Calculated properties

1. indium gallium aluminum nitride In4GaAl3N8 (space group Cm, #8), neutral gallium-on-aluminum antisite defect (site 1 of 3), 32-atom cell, chemical potentials of the pure elements: HSE (remark: doubtful: it includes the strain energy of another functional's geometry) formation energy 1.80 eV
2. intermetallic VMoMn4 (space group F-43m, #216), neutral vanadium-on-molybdenum antisite defect, 24-atom cell, chemical potentials of the pure elements: r2SCAN+rVV10 (remark: doubtful: it includes the strain energy of another functional's geometry) formation energy -0.12 eV
3. calcium lead sulfide CaPb4S5 (space group Immm, #71), neutral lead-site vacancy (site 1 of 2), 30-atom cell, chemical potentials of the pure elements: SevenNet-l3i5 (machine-learned potential) formation energy 1.67 eV
4. intermetallic YAg7Al5 (space group C2, #5), neutral silver-on-aluminum antisite defect (site 2 of 3), 26-atom cell, chemical potentials of the pure elements: GGA-PBEsol formation energy 0.31 eV
5. Hf2ZrAl (space group P4/mmm), neutral Al-on-Zr antisite, 32-atom cell, from the pure elements: PET-OMAD-S (machine-learned potential) formation energy -0.03 eV
6. Ga5Al3Se4S4 (space group P3m1, #156), neutral gallium-on-sulfur antisite defect (site 2 of 4), 48-atom cell, chemical potentials of the pure elements: rVV10 formation energy 3.08 eV
7. lanthanum nickel silicide LaNi4Si (space group Cmmm, #65), neutral silicon-site vacancy, 36-atom cell, chemical potentials of the pure elements: r²SCAN formation energy 3.23 eV
8. intermetallic Fe9Co2Pt (space group P4/mmm, #123), neutral iron-site vacancy (next to 4 Co and 10 Fe), 24-atom cell, chemical potentials of the pure elements: r²SCAN formation energy 2.71 eV
9. sodium beryllium arsenide NaBe4As3 (space group R-3m, #166), neutral beryllium-site vacancy (4-fold site), 32-atom cell, chemical potentials of the pure elements: HSE (remark: doubtful: it includes the strain energy of another functional's geometry) formation energy 0.89 eV
10. titanium tantalum niobium carbide Ti2TaNbC4 (space group Pmmm, #47), neutral carbon-site vacancy (next to 2 Nb, 2 Ta and 2 Ti), 32-atom cell, chemical potentials of the pure elements: GGA-PBEsol formation energy 0.65 eV
11. zirconium titanium nitride ZrTi2N3 (space group I4/mmm, #139), neutral titanium-site vacancy, 30-atom cell, chemical potentials of the pure elements: vdW-DF2 (remark: doubtful: it includes the strain energy of another functional's geometry) formation energy 1.42 eV
12. MgSc2Au (space group P4/mmm), neutral Sc vacancy, 32-atom cell, from the pure elements: GGA-PBEsol formation energy 1.47 eV
13. Sb2SnSe5 (space group P1), neutral Se vacancy (site 2 of 5), 32-atom cell, from the pure elements: HSE06+D3(BJ) (remark: doubtful: it includes the strain energy of another functional's geometry) formation energy 1.24 eV
14. BaCaZnTe3 (space group Cmcm), neutral Te vacancy (6-fold site), 36-atom cell, from the pure elements: LDA (remark: doubtful: it includes the strain energy of another functional's geometry) formation energy 3.61 eV
15. NbWTi2O8 (space group Cmm2), neutral H interstitial, 24-atom cell, from the pure elements: GGA-PBEsol formation energy 0.49 eV
16. Sc2PtSn (space group P21/m), neutral Sc vacancy (next to 4 Pt, 5 Sc and 3 Sn), 32-atom cell, from the pure elements: HSE (remark: doubtful: it includes the strain energy of another functional's geometry) formation energy 2.89 eV